Relaxed structures from a DFT study of C on Ga's site at the As core of the Lomer edge dislocation in GaAs (F-43m)

They can include metastable forms and reference structures, such as a clean host or a free molecule. Learned potentials proposed many of the starting structures, and made any amorphous part.

The defect in the dipole's cell (As280CGa279, net moment 1 μB), relaxed in r2SCAN:
560
Lattice="19.9079 -20.1493 -2.0116 19.9108 20.1493 1.9971 0 0 16.0337" pbc="T T T"
Ga 19.943 -18.003 -0.009
As 22.039 -16.564 -0.01
As 18.066 -16.511 -0.009
Ga 24.43 -12.28 -0.011
Ga 20.437 -12.248 -0.009
Ga 16.535 -12.15 -0.009
Ga 12.603 -12.02 -0.028
As 26.51 -10.88 -0.013
As 18.522 -10.759 -0.008
As 22.451 -10.808 -0.011
As 10.616 -10.675 -0.005
As 14.612 -10.708 -0.019
Ga 8.634 -6.674 0
Ga 12.598 -6.674 -0.004
Ga 16.493 -6.57 -0.006
Ga 20.366 -6.477 -0.009
Ga 24.383 -6.458 -0.012
Ga 28.473 -6.371 -0.015
Ga 32.581 -6.374 -0.015
As 10.615 -5.361 -0.002
As 6.729 -5.223 -0.002
As 14.503 -5.225 -0.004
As 18.351 -5.042 -0.008
As 22.317 -5.026 -0.009
As 26.364 -4.961 -0.017
As 34.695 -4.976 -0.015
As 30.525 -4.846 -0.017
Ga 9.398 -1.236 -0.002
Ga 11.834 -1.236 -0.003
Ga 5.551 -0.82 -0.001
Ga 15.679 -0.821 -0.007
Ga 1.534 -0.74 -0.002
Ga 19.69 -0.742 -0.009
Ga 23.712 -0.703 -0.009
Ga 37.31 -0.698 -0.017
Ga 33.202 -0.615 -0.029
As 28.25 -1.94 1.937
Ga 28.769 2.703 1.945
As 19.553 -19.404 1.996
Ga 18.289 -15.096 1.996
Ga 22.255 -15.139 1.994
As 20.326 -13.67 1.996
As 24.344 -13.734 1.993
As 16.467 -13.527 1.996
Ga 14.613 -9.353 1.989
Ga 18.525 -9.365 1.996
Ga 22.456 -9.361 1.993
Ga 26.501 -9.388 1.991
Ga 30.525 -9.397 1.99
Ga 10.618 -9.334 2.002
As 8.608 -8.02 2.002
As 12.623 -8.018 1.999
As 16.566 -7.948 1.993
As 20.466 -7.901 1.995
As 24.466 -7.92 1.991
As 28.512 -7.869 1.99
Ga 10.616 -4.029 2.003
Ga 6.846 -3.862 2.003
Ga 14.388 -3.863 2
Ga 18.159 -3.629 1.998
Ga 22.133 -3.594 1.995
Ga 26.249 -3.475 1.966
Ga 34.829 -3.516 1.985
Ga 30.531 -3.338 1.979
As 8.792 -2.511 2.002
As 12.44 -2.513 2.001
As 5.121 -2.213 2.003
As 16.111 -2.213 1.998
As 20.048 -2.149 1.996
As 24.061 -2.112 1.994
As 36.992 -2.118 1.988
As 32.825 -2.016 1.983
Ga 8.181 1.913 2.002
Ga 13.049 1.913 1.999
Ga 4.05 2.101 2.003
Ga 17.179 2.099 1.998
Ga 21.188 2.145 2.001
Ga 25.12 2.212 2.008
Ga 35.916 2.203 1.988
Ga 32.231 2.673 1.965
As 10.617 3.11 1.999
As 6.238 3.47 2.001
As 14.993 3.469 1.998
As 19.097 3.584 1.998
As 23.062 3.638 2
As 26.752 3.947 2.01
As 34.263 3.918 1.986
As 30.513 4.283 2.007
Ga 8.6 7.722 1.999
Ga 12.636 7.72 1.998
Ga 16.716 7.864 1.996
Ga 20.711 7.896 1.995
Ga 24.616 7.986 1.984
Ga 28.513 8.176 2.005
As 10.618 9.246 1.998
As 14.635 9.266 1.997
As 18.696 9.334 1.996
As 22.627 9.381 1.99
As 26.505 9.47 1.995
Ga 24.646 13.587 1.996
Ga 16.767 13.68 1.997
Ga 20.777 13.671 1.997
As 18.827 15.12 1.997
As 22.788 15.112 1.997
Ga 19.949 -18.002 4
As 22.043 -16.563 3.999
As 18.072 -16.511 4
Ga 24.432 -12.279 3.997
Ga 20.441 -12.245 4
Ga 16.539 -12.15 4.001
Ga 12.627 -11.985 4.008
As 26.511 -10.878 3.996
As 18.526 -10.758 4.001
As 22.455 -10.805 3.999
As 10.615 -10.676 4.007
As 14.633 -10.685 4.005
Ga 8.634 -6.679 4.008
Ga 12.599 -6.677 4.005
Ga 16.488 -6.58 4.003
Ga 20.367 -6.476 3.999
Ga 24.39 -6.448 3.988
Ga 28.472 -6.366 3.991
Ga 32.581 -6.37 3.99
As 10.616 -5.365 4.006
As 6.729 -5.226 4.006
As 14.503 -5.226 4.004
As 18.347 -5.048 4.001
As 22.318 -5.024 3.999
As 34.695 -4.971 3.991
As 26.371 -4.944 3.978
As 30.524 -4.84 3.984
Ga 9.399 -1.236 4.005
Ga 11.833 -1.237 4.005
Ga 5.553 -0.82 4.007
Ga 15.677 -0.822 4.002
Ga 1.54 -0.741 4.007
Ga 19.689 -0.744 4.001
Ga 23.728 -0.695 4
Ga 37.324 -0.699 3.993
Ga 27.826 -0.611 3.986
Ga 33.231 -0.618 3.99
As 7.75 0.531 4.006
As 13.481 0.531 4.003
As 3.676 0.697 4.007
As 17.553 0.695 4.002
As 21.583 0.744 4.003
As 25.622 0.821 4.003
As 35.429 0.817 3.993
As 31.76 1.342 3.98
As 29.279 1.354 3.96
Ga 10.616 4.636 4.003
Ga 6.402 4.914 4.005
Ga 14.83 4.912 4.002
Ga 18.883 5.009 4.002
Ga 22.847 5.055 4.005
Ga 26.672 5.312 4.017
Ga 34.363 5.292 3.992
Ga 30.519 5.579 4.013
As 8.581 6.218 4.004
As 12.651 6.216 4.003
As 16.795 6.413 4.003
As 20.812 6.477 4.003
As 24.66 6.633 4.006
As 28.511 6.839 4.005
As 32.531 6.83 3.998
Ga 14.644 10.757 4.001
Ga 18.691 10.78 4.001
Ga 22.619 10.781 3.996
Ga 26.515 10.816 4.001
As 16.681 12.219 4.001
As 20.678 12.243 3.999
As 24.565 12.216 4
As 12.632 12.277 4.001
Ga 22.982 16.525 4.001
Ga 19.014 16.552 4.001
As 21.093 18.002 4
As 19.555 -19.403 6.004
Ga 18.292 -15.095 6.004
Ga 22.258 -15.139 6.003
As 20.328 -13.67 6.003
As 24.346 -13.733 6.002
As 16.469 -13.527 6.006
Ga 14.613 -9.354 6.021
Ga 18.526 -9.364 6.006
Ga 22.461 -9.354 6.002
Ga 26.502 -9.385 6
Ga 30.525 -9.394 5.999
Ga 10.618 -9.335 6.012
As 8.608 -8.021 6.014
As 12.624 -8.019 6.011
As 16.566 -7.948 6.013
As 20.467 -7.9 6.004
As 24.472 -7.908 5.999
As 28.512 -7.864 5.998
Ga 10.616 -4.029 6.009
Ga 6.846 -3.862 6.009
Ga 14.387 -3.864 6.008
Ga 18.157 -3.63 6.004
Ga 22.132 -3.592 6.003
Ga 26.229 -3.509 5.998
Ga 34.83 -3.517 5.997
Ga 30.53 -3.356 5.996
As 8.792 -2.511 6.009
As 12.44 -2.513 6.009
As 5.122 -2.213 6.011
As 16.11 -2.214 6.006
As 20.045 -2.151 6.004
As 24.06 -2.113 6.003
As 36.995 -2.119 5.997
As 28.23 -2.012 5.994
As 32.828 -2.019 5.995
Ga 8.182 1.913 6.01
Ga 13.048 1.912 6.007
Ga 4.053 2.101 6.011
Ga 17.177 2.099 6.005
Ga 21.188 2.146 6.006
Ga 25.124 2.207 6.008
Ga 35.924 2.204 5.998
Ga 28.786 2.669 6.001
Ga 32.25 2.669 5.997
As 10.616 3.11 6.008
As 6.24 3.471 6.009
As 14.991 3.469 6.007
As 19.095 3.585 6.006
As 23.064 3.637 6.006
As 26.768 3.93 6.011
As 34.273 3.922 5.998
As 30.518 4.266 6.003
Ga 8.6 7.723 6.008
Ga 12.633 7.722 6.007
Ga 16.71 7.867 6.007
Ga 20.702 7.9 6.007
Ga 24.593 8.01 6.011
Ga 28.508 8.174 6.008
As 10.617 9.248 6.007
As 14.63 9.268 6.007
As 18.689 9.337 6.007
As 22.609 9.396 6.008
As 26.501 9.472 6.007
Ga 24.645 13.584 6.005
Ga 16.767 13.681 6.005
Ga 20.78 13.666 6.007
As 18.829 15.117 6.005
As 22.788 15.111 6.005
Ga 19.95 -18.001 8.008
As 22.044 -16.563 8.007
As 18.072 -16.51 8.007
Ga 24.431 -12.279 8.006
Ga 20.438 -12.246 8.007
Ga 16.536 -12.149 8.011
Ga 12.599 -12.028 8.042
As 26.511 -10.878 8.004
As 18.523 -10.758 8.01
As 22.453 -10.805 8.005
As 10.615 -10.678 8.018
As 14.609 -10.712 8.027
Ga 8.634 -6.673 8.015
Ga 12.598 -6.673 8.014
Ga 16.495 -6.569 8.012
Ga 20.369 -6.475 8.008
Ga 24.389 -6.45 8.01
Ga 28.471 -6.367 8.004
Ga 32.581 -6.37 8.004
As 10.616 -5.36 8.014
As 6.729 -5.222 8.015
As 14.504 -5.224 8.013
As 18.353 -5.041 8.011
As 22.319 -5.024 8.008
As 34.696 -4.974 8.001
As 26.37 -4.948 8.015
As 30.524 -4.842 8.006
Ga 9.399 -1.236 8.013
Ga 11.834 -1.237 8.013
Ga 5.554 -0.82 8.015
Ga 15.677 -0.821 8.011
Ga 1.542 -0.741 8.016
Ga 19.69 -0.744 8.009
Ga 23.73 -0.694 8.009
Ga 37.326 -0.699 8.002
Ga 27.831 -0.614 8.004
Ga 33.233 -0.62 8.003
As 7.751 0.531 8.014
As 13.481 0.531 8.011
As 3.678 0.697 8.016
As 17.554 0.695 8.009
As 21.584 0.743 8.008
As 25.625 0.82 8.009
As 35.432 0.817 8.002
As 29.281 1.35 8.034
As 31.762 1.34 8.01
Ga 10.617 4.636 8.012
Ga 6.403 4.914 8.014
Ga 14.831 4.912 8.011
Ga 18.884 5.009 8.011
Ga 22.848 5.054 8.01
Ga 26.677 5.305 8.012
Ga 34.366 5.293 8.004
Ga 30.519 5.567 8.003
As 8.582 6.218 8.012
As 12.652 6.216 8.011
As 16.795 6.413 8.011
As 20.813 6.477 8.011
As 24.665 6.628 8.013
As 28.514 6.834 8.007
As 32.528 6.824 8.009
Ga 14.643 10.759 8.011
Ga 18.692 10.781 8.012
Ga 22.622 10.778 8.021
Ga 26.515 10.815 8.012
As 16.681 12.22 8.01
As 20.679 12.242 8.015
As 24.565 12.216 8.012
As 12.63 12.282 8.01
Ga 22.983 16.525 8.009
Ga 19.015 16.551 8.009
As 21.095 18.002 8.009
As 19.557 -19.402 10.012
Ga 18.285 -15.096 10.013
Ga 22.253 -15.14 10.012
As 20.323 -13.67 10.012
As 24.344 -13.734 10.01
As 16.463 -13.526 10.015
Ga 18.526 -9.363 10.013
Ga 22.456 -9.361 10.01
Ga 26.502 -9.388 10.008
Ga 30.526 -9.397 10.007
Ga 10.615 -9.329 10.018
Ga 14.618 -9.344 10.016
As 8.607 -8.014 10.02
As 12.623 -8.016 10.017
As 16.57 -7.942 10.015
As 20.467 -7.9 10.012
As 24.467 -7.921 10.009
As 28.512 -7.869 10.007
Ga 10.617 -4.027 10.018
Ga 6.847 -3.86 10.019
Ga 14.388 -3.862 10.017
Ga 18.161 -3.626 10.015
Ga 22.135 -3.592 10.012
Ga 26.248 -3.481 10.026
Ga 34.833 -3.519 10.006
Ga 30.534 -3.341 10.01
As 8.793 -2.509 10.018
As 12.441 -2.511 10.018
As 5.122 -2.212 10.02
As 16.112 -2.212 10.015
As 20.05 -2.147 10.016
As 24.063 -2.111 10.014
As 36.995 -2.117 10.007
As 28.25 -1.955 10.045
As 32.832 -2.023 10.005
Ga 8.184 1.913 10.018
Ga 13.05 1.912 10.015
Ga 4.054 2.101 10.02
Ga 17.18 2.099 10.013
Ga 21.19 2.145 10.01
Ga 25.124 2.212 10.008
Ga 35.925 2.204 10.007
Ga 32.241 2.667 10.029
As 10.618 3.11 10.017
As 6.241 3.471 10.018
As 14.994 3.469 10.015
As 19.099 3.584 10.014
As 23.065 3.636 10.012
As 26.768 3.933 10.016
As 34.269 3.917 10.007
As 30.506 4.26 10.001
Ga 8.601 7.723 10.016
Ga 12.636 7.721 10.016
Ga 16.717 7.865 10.017
Ga 20.713 7.895 10.018
Ga 24.623 7.975 10.038
Ga 28.512 8.172 10.006
As 10.618 9.248 10.015
As 14.635 9.267 10.015
As 18.697 9.333 10.017
As 22.633 9.374 10.027
As 26.505 9.468 10.017
Ga 24.646 13.588 10.014
Ga 16.767 13.681 10.014
Ga 20.777 13.672 10.016
As 18.827 15.121 10.015
As 22.788 15.113 10.014
Ga 28.774 2.66 10.08
Ga 19.93 -18 12.017
As 22.032 -16.564 12.016
As 18.048 -16.509 12.017
Ga 24.431 -12.28 12.014
Ga 20.438 -12.247 12.016
Ga 16.538 -12.148 12.018
Ga 12.617 -11.995 12.018
As 26.511 -10.88 12.013
As 18.524 -10.758 12.018
As 22.452 -10.808 12.014
As 10.616 -10.67 12.022
As 14.624 -10.694 12.018
Ga 8.634 -6.672 12.024
Ga 12.597 -6.673 12.021
Ga 16.493 -6.57 12.019
Ga 20.367 -6.476 12.016
Ga 24.383 -6.459 12.012
Ga 28.473 -6.371 12.011
Ga 32.582 -6.374 12.011
As 10.616 -5.36 12.023
As 6.729 -5.221 12.023
As 14.503 -5.224 12.021
As 18.351 -5.042 12.018
As 22.317 -5.026 12.015
As 26.363 -4.962 12.013
As 34.696 -4.975 12.01
As 30.526 -4.847 12.008
Ga 9.4 -1.235 12.022
Ga 11.835 -1.236 12.023
Ga 5.555 -0.819 12.024
Ga 15.68 -0.82 12.02
Ga 1.543 -0.739 12.025
Ga 19.691 -0.74 12.02
Ga 23.717 -0.699 12.018
Ga 37.33 -0.696 12.011
Ga 33.239 -0.616 12.009
As 7.751 0.532 12.023
As 13.484 0.531 12.019
As 3.679 0.698 12.024
As 17.558 0.696 12.017
As 21.589 0.745 12.015
As 25.608 0.817 12.009
As 35.438 0.818 12.01
As 31.715 1.307 12.004
Ga 10.62 4.636 12.021
Ga 6.402 4.914 12.022
Ga 14.839 4.911 12.021
Ga 18.901 5.004 12.022
Ga 22.873 5.045 12.022
Ga 34.364 5.29 12.007
Ga 30.458 5.497 12.035
As 8.583 6.217 12.02
As 12.657 6.215 12.02
As 16.807 6.409 12.021
As 20.833 6.469 12.021
As 28.518 6.847 12.019
Ga 14.645 10.757 12.019
Ga 18.692 10.781 12.02
Ga 22.619 10.784 12.019
Ga 26.517 10.819 12.018
As 16.682 12.22 12.019
As 20.677 12.246 12.019
As 24.566 12.218 12.018
As 12.632 12.277 12.018
Ga 22.983 16.526 12.018
Ga 19.015 16.553 12.019
As 21.095 18.003 12.018
Ga 27.826 -0.513 12.051
Ga 26.753 5.246 12.057
As 24.719 6.58 12.05
As 32.482 6.765 12.051
As 29.221 1.543 12.266
As 19.544 -19.403 14.021
Ga 18.285 -15.096 14.02
Ga 22.252 -15.14 14.019
As 20.322 -13.671 14.02
As 24.343 -13.735 14.018
As 16.462 -13.527 14.02
Ga 18.526 -9.363 14.022
Ga 22.456 -9.361 14.019
Ga 26.501 -9.389 14.016
Ga 30.526 -9.398 14.016
Ga 10.615 -9.329 14.027
Ga 14.617 -9.344 14.022
As 8.607 -8.015 14.028
As 12.623 -8.016 14.025
As 16.57 -7.942 14.023
As 20.467 -7.901 14.02
As 24.467 -7.92 14.017
As 28.513 -7.87 14.015
Ga 10.616 -4.028 14.027
Ga 6.846 -3.86 14.028
Ga 14.387 -3.863 14.025
Ga 18.158 -3.628 14.022
Ga 22.128 -3.596 14.02
Ga 26.227 -3.503 14.014
Ga 34.83 -3.52 14.015
Ga 30.528 -3.352 14.012
As 8.792 -2.51 14.026
As 12.44 -2.512 14.027
As 5.121 -2.212 14.028
As 16.11 -2.213 14.023
As 20.046 -2.149 14.022
As 24.056 -2.116 14.02
As 36.991 -2.119 14.013
As 28.221 -1.995 14.002
As 32.825 -2.025 14.008
Ga 8.182 1.913 14.027
Ga 13.063 1.913 14.024
Ga 4.046 2.102 14.029
Ga 17.213 2.101 14.022
Ga 21.269 2.15 14.023
Ga 25.255 2.199 14.023
Ga 35.892 2.208 14.014
Ga 32.224 2.636 13.988
As 10.622 3.11 14.025
As 6.237 3.47 14.026
As 15.013 3.467 14.024
As 19.147 3.58 14.023
As 23.175 3.638 14.024
As 34.225 3.927 14.013
As 30.333 4.094 14.03
Ga 8.601 7.722 14.024
Ga 12.637 7.721 14.023
Ga 16.716 7.865 14.023
Ga 20.711 7.896 14.022
Ga 24.607 7.997 14.022
Ga 28.512 8.18 14.023
As 10.619 9.246 14.023
As 14.635 9.266 14.023
As 18.696 9.333 14.023
As 22.621 9.388 14.022
As 26.503 9.473 14.022
Ga 24.646 13.587 14.022
Ga 16.767 13.681 14.023
Ga 20.778 13.671 14.023
As 18.827 15.12 14.023
As 22.788 15.113 14.022
C 28.848 2.764 14.078
As 27.074 3.788 14.055
As 29.192 1.566 15.793
Ga 27.803 -0.52 15.947
As 7.749 0.531 16.031
As 13.483 0.531 16.029
As 3.673 0.697 16.033
As 17.557 0.695 16.028
As 21.587 0.744 16.03
As 25.6 0.817 16.037
As 35.41 0.819 16.017
As 31.691 1.345 15.993
Ga 10.619 4.636 16.028
Ga 6.401 4.913 16.03
Ga 14.838 4.911 16.026
Ga 18.899 5.005 16.024
Ga 22.871 5.047 16.025
Ga 26.732 5.269 16.011
Ga 34.362 5.291 16.019
Ga 30.471 5.516 16.004
As 8.582 6.216 16.029
As 12.657 6.215 16.027
As 16.806 6.409 16.026
As 20.831 6.47 16.025
As 24.703 6.598 16.006
As 28.517 6.849 16.028
As 32.491 6.78 15.989
Ga 14.645 10.757 16.027
Ga 18.692 10.781 16.027
Ga 22.619 10.784 16.026
Ga 26.517 10.818 16.026
As 16.682 12.219 16.027
As 20.677 12.245 16.026
As 24.566 12.218 16.026
As 12.632 12.277 16.026
Ga 22.982 16.526 16.027
Ga 19.013 16.553 16.027
As 21.093 18.003 16.025
